{"compound": "RbAgCuBr4", "space_group": "I-4m2", "method": "PET-OMat-S (machine-learned potential)", "E_f [eV per atom]": -0.78}
{"compound": "LuNbO4", "space_group": "P-4m2", "method": "DFT (PBE)", "E_f [eV per atom]": -3.00}
{"compound": "VIrSi", "space_group": "Pnma", "method": "DFT (PBE)", "E_f [eV per atom]": -0.66}
{"compound": "AuNaO", "space_group": "Cmme, no. 67", "method": "DFT (PBEsol)", "E_f [eV per atom]": -0.74}
{"compound": "CoMnAs", "space_group": "Pnma, no. 62", "method": "DFT (PBE)", "E_f [eV per atom]": -0.26}
{"compound": "Nb2W2S5Se3", "space_group": "P3m1", "method": "DFT (PBE)", "remark": "doubtful: it includes the strain energy of another functional's geometry", "E_f [eV per atom]": -0.81}
{"compound": "GeSi3C3Sn", "space_group": "Pmm2, no. 25", "method": "PET-OMAD-S (machine-learned potential)", "E_f [eV per atom]": 0.15}
{"compound": "VTi3S8", "space_group": "P2/m, no. 10", "method": "PBE+D3(BJ)", "E_f [eV per atom]": -1.30}
{"compound": "SnTiSr2O6", "space_group": "C2/m, no. 12", "method": "DFT (PBE)", "E_f [eV per atom]": -2.68}
{"compound": "La2ZnO4", "space_group": "I4/mmm, no. 139", "method": "r2SCAN meta-GGA", "remark": "doubtful: it includes the strain energy of another functional's geometry", "E_f [eV per atom]": -3.08}
{"compound": "Pd5Gd2Sr2P5", "space_group": "Cmcm, no. 63", "method": "PBE+U", "E_f [eV per atom]": -1.03}
{"compound": "Al5Nb3", "space_group": "Pmmm, no. 47", "method": "DFT (PBE)", "E_f [eV per atom]": -0.32}